DFT results

When GePO₃F (space group P2₁/c, monoclinic) is calculated with r2SCAN+rVV10 and r2SCAN, the polaron mass for holes is 9.9 m₀. When TaCoIrPt (space group Pmmm, orthorhombic) is calculated with DFT-r2SCAN, the Vzz at the Ir nucleus is 4.93 ×10²¹ V/m², the ηQ(Ir) is 0.44, the absolute value of the nuclear quadrupole coupling constant of iridium is 97.3 MHz and the position of the highest-frequency peak in the iridium NQR spectrum is 50.2 MHz. When YPtGe₂ (space group Immm, orthorhombic) is calculated with r2SCAN+SOC (remark: The undoped crystal's own electrons and holes change the coefficient by 10 μV/K or more up to 10²¹ per cm³ at 300 K, up to 10²¹ at 600 K and up to 10²¹ at 900 K, and the second set's often at heavier doping and lower temperature too. Those values hang on the overlap, and on giving electrons and holes the same relaxation time. HSE06 gives these bands no gap), the thermoelectric power of the undoped crystal parallel to the a axis at 300 K is 7 μV/K, the Seebeck coefficient Sb of the undoped material at 300 K is 7 μV/K, the Seebeck coefficient Sb of the undoped material at 600 K is 7 μV/K and the Seebeck coefficient Sb of the undoped material at 900 K is 6 μV/K. When 1L-GeBi₂Te₄/1L-SnS is calculated with r2SCAN+rVV10 with HSE06 band edges, the conduction band step from SnS to GeBi₂Te₄ is -1.712 eV. We ran DFT-r2SCAN on Y₂MgIrO₆ (space group R3, rhombohedral) and found that its abs(m_spin) on Ir (SOC) is 0.11 Bohr magnetons. When a tellurium antisite on the indium site in Rb₂In₂(Te₄O₁₀)(TeO₃)₂ (space group P-1, triclinic) (Wyckoff position 1f (0.5, 0, 0.5), growth conditions most favorable for the defect) is calculated with r2SCAN with HSE06 band edges (remark: further charges may be stable), the formation energy with the Fermi level at midgap is 0.85 eV. When ZrCuSiAs-type LaMnAsO is calculated with r2SCAN+SOC, the local orbital moment on Mn for spin quantisation along the c axis is 0.017 Bohr magnetons and the local orbital moment on Mn for spin quantisation along the a axis is 0.015 Bohr magnetons. We ran DFT-r2SCAN on InAl3N4 (space group Cm) and found that its rms vibrational amplitude of indium along a single axis at T = 298 K is 0.061 angstrom, its rms vibrational amplitude of aluminum along a single axis at T = 298 K is 0.059 angstrom and its rms vibrational amplitude of nitrogen along a single axis at T = 298 K is 0.062 angstrom. We ran DFT-r2SCAN on Cl as an interstitial at the interface of Ge on Si(001) (0.84×10¹⁴ per cm²) (remark: another sort of site may lie lower) and found that its ΔE_seg (bulk Ge → interface) is -0.05 eV. When a Mg₂La/GaN(10-10) Schottky contact is calculated with DFT-r2SCAN, the specific interfacial energy is -0.97 J/m2. When V on Al's site in BaAl(BO3)F2 (space group P-62c) is calculated with r2SCAN with HSE06 band edges, the (2+/1+) level relative to the valence band maximum is 1.97 eV, the (2+/1+) level's depth below the conduction band minimum is 6.34 eV, the (1+/0) level relative to the valence band maximum is 3.52 eV, the (1+/0) level's depth below the conduction band minimum is 4.79 eV, the (0/1-) level relative to the valence band maximum is 5.80 eV and the (0/1-) level's depth below the conduction band minimum is 2.50 eV. When Hf6PtSn2 (space group P-62m) is calculated with DFT-r2SCAN, the Vzz at the Pt nucleus is 42.0 ×10²¹ V/m² and the ηQ(Pt) is 0.00.